r²SCAN run on Ti2NbCN2 [I4mm], (100) surface, 9.1 Å film finished: average nearest-neighbour interatomic distance = 2.063 Å, distance between the top and bottom atomic planes of the slab = 7.683 Å, min. internuclear distance = 1.987 Å
r2SCAN50 run on trigonal Cs2LiAlCl6 [P-3m1], Sn_Al defect, 25% Sn (remark: doubtful) finished: calculated widest DOS gap near the Fermi level E_F = 3.529 eV
r²SCAN run on orthorhombic La2MnIr3Si4 [C222], As_Si defect (site 3 of 3), 1 in 12 finished: density of states within about 0.4 eV of the Fermi energy = 0.576 states/eV per atom, spin polarisation of the electronic states near the Fermi level = -0.75 %, total spin magnetic moment of the cell = 9.352 μB, largest atomic spin magnetic moment = 3.347 μB
PBEsol+DMFT run on tetragonal NbMnPd14 [P4/mmm], In_Pd defect (site 1 of 5), 1 in 28 finished: largest persistent d-electron local moment in the paramagnet = 4.071 μB, largest unscreened (instantaneous) d-shell local moment = 4.154 μB
r2SCAN+SOC run on trigonal Ca2Pd9Sb4 [P-3m1] finished: density of states within about 0.4 eV of the Fermi energy = 0.462 states/eV per atom
GGA-PBEsol run on trigonal In7GaP5As3 [P3m1], neutral v_In defect (site 1 of 7), 48-atom cell, from the pure elements finished: E_form = 3.68 eV
N12 run on Ni3Ti-type TiPd3, Mo_Ti defect (site 2 of 2), 1 in 12 (remark: doubtful: it includes the strain energy of another functional's geometry) finished: substitutional energy = 2.89 eV
r²SCAN run on monoclinic CsHg2TlTe2Se2 [C2] finished: electron band mass = 0.33 m_e
r²SCAN run on hexagonal BaCaNi4Ge2 [P-6m2], Mn_Ni defect (6-fold site), 1 in 16 finished: substitutional energy = 0.32 eV
WC run on orthorhombic Ba2Au3AgGa4 [C222], Ca_Ba defect, 1 in 6 finished: density of states within about 0.4 eV of the Fermi energy = 0.501 states/eV per atom
GGA-PBEsol run on tetragonal Ru4GeSi3 [P4/mmm], (110) slab, 8.3 Å film finished: surface formation energy = 1.82 J/m2
r2SCAN+SOC run on TiNbCo6 [P-6m2], Sn substituting for Nb, 1 in 6 finished: density of states within about 0.4 eV of the Fermi energy = 1.101 states/eV per atom